DFT results

When a Si atom (bonded to 3 H, and to O of the surface) of intact adsorbed SiH3Cl on hydroxylated m-HfO2(-111) with terminal and bridging OH coverages of 2.3 and 2.3 nm⁻² (at a coverage of 0.76/nm²) is calculated with r2SCAN on r2SCAN+rVV10 geometries (remark: partly dissociated, with a bond stretched by over 18%; at best metastable, as a reacted form is lower), the atoms-in-molecules (AIM) charge on Si in the ground state is 2.76 e, the Bader charge of Si with the core hole (hole charge included) is 2.15 e and the core-hole-induced increase in the adsorbate's Bader electron count (overestimates CT) is 0.35. When the band of the bend of SeH bonded to Hf (mixed with the torsion of OH bonded to Si; one mode per cell) at the reacting site after the step O-HfCl3* + H2Se → O-HfCl2(SeH)* + HCl (earlier: HfCl4 binds at O-H and loses Cl as HCl) on α-cristobalite SiO2(101) slab bearing 4.9 single silanols (≡Si-OH) per square nanometer of surface (cell covering 1.6 square nanometres) is calculated with DFT-PBEsol (remark: not checked against measurements; the product may have lower forms; less sure, as it couples to atoms that were held), the infrared intensity per cell for polarization perpendicular to the surface is 0.2 km/mol. We ran transition-state theory on HSE06-D3(BJ)//r2SCAN+rVV10 on the ligand transfer F* + SiCl3(CH3) → Cl* + SiFCl2(CH3), which hands Cl to a top Si atom (originally bonded to 3 N and 1 F) on β-Si3N4(0001) with 6.0 F and 6.0 NH per nm² (1.50 nm² cell) (remark: r2SCAN+rVV10 missed its lab check on barriers) and found that its log10 r (r in s⁻¹ per free site) from the gas phase at 1 Torr, 150 °C is -22.6, its log10 r (r in s⁻¹ per free site) from the gas phase at 1 Torr, 250 °C is -18.2, its log10 r (r in s⁻¹ per free site) from the gas phase at 1 Torr, 350 °C is -15.2, its log10 of the surface reaction rate constant in s⁻¹ at 150 °C, from the adsorbed state is -16.3, its log10 of the surface reaction rate constant in s⁻¹ at 250 °C, from the adsorbed state is -11.0 and its log10 of the surface reaction rate constant in s⁻¹ at 350 °C, from the adsorbed state is -7.4. When a missing nitrogen atom neighboring a magnesium substitutional on aluminum in Al1 N1 (charge +1, spin 1/2, about Cs symmetry, nucleus: N with 4 Al at 1.85 to 1.91 Å, 1.85 Å from the atom with the most spin, mean of 2 alike) is calculated with r2SCAN on HSE06 geometries (remark: in a test radical the isotropic part was over 25% off the all-electron value), the isotropic hyperfine parameter A_iso of ¹⁴N is 6.66 MHz and the ¹⁴N anisotropic hyperfine constant b (A∥ = a + 2b) is 1.87 MHz. When an O atom (neighbours In at 2.07 Å (which has 5 O), In at 2.09 Å (5 O), In at 2.12 Å (5 O)) in amorphous In-Zn oxide (In:Zn = 5:1) (defect-free, quenched sample 7) is calculated with DFT (r2SCAN) (remark: not checked against measurements; a learned potential made the glass), the initial-state ΔBE(O 1s) vs. the O mean in the defect-free film is 0.07 eV. We ran DFT-PBEsol on Li segregated at the Σ3 (111)[1-10] symmetric tilt grain boundary in fcc Cu (A = 0.66 nm² per solute) (remark: only its sign in r2SCAN was checked against measurements) and found that its Rice-Wang change in cleavage work per impurity atom (negative when embrittling), impurity left in place on cleavage is -0.37 eV. When interstitial Cl in amorphous InGaZnO4 (charge -1, as a chloride ion, with Cl bonded to Zn at 2.63 Å, In at 2.69 Å, Zn at 2.81 Å, In at 2.96 Å) is calculated with DFT (r2SCAN) (remark: a learned potential made the glass), the highest local vibrational mode frequency of the defect (harmonic, frozen host) is 233 cm^-1 and the net atomic charge of that Cl from Bader analysis is -0.72 e. When a C atom (bonded to H and 2 C, and to Ir of the surface) of intact adsorbed (1,5-cyclooctadiene)(ethylcyclopentadienyl)iridium on pristine Ir(111) (at a coverage of 0.63/nm²) is calculated with RPBE ΔSCF on r2SCAN+rVV10 geometries (remark: not checked against measurements; partly dissociated, with a bond stretched by over 18%), the core-level C 1s binding-energy shift (relative to C bonded to H, 2 C and Ir in gaseous Ir(EtCp)(cod), 1.44, 1.51 and 2.10 Å from its heavy neighbours, after adding the adsorbate-free surface's work function) is -0.25 eV. When a titanium substitutional on hafnium neighboring a phosphorus substitutional on silicon in hafnon (HfSiO4) (charge -3, spin 1, about C1 symmetry, nucleus: Si with 4 O at 1.60 to 1.63 Å, 3.49 Å from the atom with the most spin) is calculated with hybrid DFT (HSE06) (remark: the isotropic part lacks core polarization), the weakest principal silicon-29 hyperfine coupling is -3.84 MHz, the ²⁹Si hyperfine parameter A2 (principal values ordered by magnitude) is -4.57 MHz and the ²⁹Si HF tensor principal value Aii (largest in magnitude) is -5.40 MHz. We ran ωB97X-D3(BJ) on gaseous ScCl2(NEt2)⁻ (doublet, anion of: dichloro(diethylamido)scandium) and found that its net Hirshfeld charge on the Sc atom is 0.21 e, its Hirshfeld charge q(Cl) per atom is -0.40 e, its Hirshfeld charge of the diethylamido group is -0.40 e, its Hirshfeld spin on Sc is 0.91, its integrated spin density on each Cl atom (Hirshfeld partitioning) is 0.02 and its sum of Hirshfeld atomic spin populations over the diethylamido ligand is 0.05. When an In atom (bonded to 5 O; to 6 O without the defect; 3.95 Å from the defect) at an O vacancy holding one H (charge +1; as H on metal; the missing O was bonded to 4 In; nearest metals In at 2.2 Å, In at 2.2 Å, In at 2.5 Å, In at 2.6 Å and Ga at 3.6 Å) in In-Ga-O in the amorphous phase (In:Ga at. ratio 2:1) is calculated with DFT (r2SCAN) (remark: not checked against measurements; a learned potential made the glass; without the cell's charged background, about 0.2 eV higher per unit of positive charge; with the core hole its sign may differ), the initial-state ΔBE(In 1s) vs. the In mean in the defect-free film is 0.00 eV and the In 1s binding energy shift in the initial-state approximation, relative to the same atom without the defect is 0.06 eV. We ran hybrid DFT (HSE06) on phosphorus at an interstitial site in corundum (Al2O3) (remark: a lower state may be missing; the guest may have taken a host atom's site; the host's gap may be too narrow; this method missed its lab check) and found that its trap level Et − Ev (−1/−3) is 6.11 eV and its trap depth Ec − Et (−1/−3) is 2.01 eV.